First-principles data

## O₈Pt₃ (space group No. 148), ε_biax = +2% in the (0001) plane, all other strains zero
revTPSS results
density of states N(E) averaged over approximately EF ± 0.4 eV: 0.663 states/eV per atom

## AlNb₂W₁₂ (space group No. 87), sheared by +3% between the [110] and [001] axes
hybrid DFT (HSE06) results
density of states N(E) averaged over approximately EF ± 0.4 eV: 0.471 states/eV per atom
E_strained − E_unstrained: 4.825 meV per atom
stress in shear: 3.332 GPa

## GeNb₂Si₂TaTi₃ (space group No. 38)
DFT (PBEsol) results
density of states N(E) averaged over approximately EF ± 0.4 eV: 0.779 states/eV per atom

## FeIn₃ (space group No. 136), cell parameters taken from RuIn₃
r2SCAN+rVV10 results
density of states N(E) averaged over approximately EF ± 0.4 eV: 0.441 states/eV per atom
spin polarization P close to the Fermi level: -0.79 %
largest local spin magnetic moment μ_spin: 2.447 μB

## CaLaNi₈Sr₂ (space group No. 160)
DFT (r2SCAN) results
density of states N(E) averaged over approximately EF ± 0.4 eV: 0.731 states/eV per atom

## MoNbReSe₈W (space group No. 25), ε_biax = +1.5% in the (010) plane, all other strains zero
DFT (r2SCAN) results
density of states N(E) averaged over approximately EF ± 0.4 eV: 0.389 states/eV per atom

## Al₂AsGa₄N₃P₂ (space group No. 146), +1.6% equibiaxial strain in (0001)
hybrid DFT (HSE06) results
density of states N(E) averaged over approximately EF ± 0.4 eV: 0.044 states/eV per atom

## MoTe₈TiW₂ (space group No. 156), ε_[11̄00] = -1.6%, uniaxial
r2SCAN+rVV10 results
density of states N(E) averaged over approximately EF ± 0.4 eV: 0.247 states/eV per atom
E_strained − E_unstrained: 2.245 meV per atom
σ_uniaxial (tensile > 0): -1.619 GPa